formula & space group & case & theory & energy of formation [eV per atom] & expt. \\
\hline
Ge3 Pt2 & Pnma & - & r2SCAN & -0.4 & - \\
Cu3 O6 Y1 & C2/m & - & r²SCAN+U+rVV10 & -1.4 & - \\
CsSn7Se8S6 & R-3 & - & r²SCAN+rVV10 & -0.6 & - \\
Co3 Fe2 & I4/mmm & - & r2SCAN & -0.2 & - \\
Ag1 B1 Cu5 Ge5 O18 & P1 & - & r²SCAN+U & -1.4 & - \\
B1 Mg1 O4 Sc1 & Pnma & - & r2SCAN & -3.2 & - \\
As4 Fe8 Ga1 K1 Mn2 & P4/m & - & r2SCAN & -0.2 & - \\
TiGe2O6 & C2 & - & HSE06 & -2.2 & - \\
B6 Na3 Si2 & P-3m1 & - & r2SCAN & -0.1 & - \\
Ag1 La4 Na3 Te8 & R-3m & NM calculation & r²SCAN+rVV10 & -1.5 & - \\
Co2OsGe4Te2 & P21/c & - & r2SCAN & 0.0 & - \\
Bi3 Cs1 Hf11 & P-3m1 & - & r2SCAN & -0.2 & - \\
Ta36AuSi17C18 & P-6m2 & - & r2SCAN & -0.6 & - \\
Cl2 In1 Tl1 & Amm2 & - & r²SCAN+rVV10 & -1.1 & - \\
Na10 Sb9 Te20 Y1 & C2/c & - & r2SCAN & -0.6 & - \\
N2 Zr1 & I4/mcm & - & r2SCAN & -1.0 & - \\
Ba1 Rh2 Zn2 & I4/mmm & - & r2SCAN & -0.3 & - \\
Hf1 K1 O4 Rb1 & Pca2$_1$ & - & r2SCAN & -2.3 & - \\
Mg6ZnIn5 & P2/m & - & r2SCAN & -0.1 & - \\
La1 O3 Sm1 & P-3m1 & - & r²SCANh & -3.7 & - \\
O12 Rb2 Te3 Zr1 & R-3m & - & r2SCAN & -1.8 & - \\
Ge1 Sc1 Ta1 & P-62m & - & r2SCAN & -0.5 & - \\
Nb4 O5 & P4$_2$/nmc & - & r2SCAN & -2.4 & - \\
Na6 O9 Se2 & Fm-3m & - & r2SCAN & -1.5 & - \\
silicon mononitride & Pnnm & - & r2SCAN & -1.0 & - \\
stannic selenide & Fdd2 & - & r²SCAN+rVV10 & -0.4 & SnSe2 (P-3m1): formation enthalpy -0.4308 eV/atom (298 K) \\
Ba3GaN3 & C2/m & - & r2SCAN & -0.6 & - \\
In1 Li6 N3 & P-1 & - & r2SCAN & -0.4 & - \\
Pt5 Sn4 Zr4 & P-43m & - & r2SCAN & -1.0 & - \\
NaSrPd4Si4 & Cmmm & - & r2SCAN & -0.6 & - \\
Ga1 Nb1 Ni6 & Pm-3m & - & r2SCAN & -0.3 & - \\
In3 O6 Rh1 & Ia-3 & - & r2SCAN & -1.6 & - \\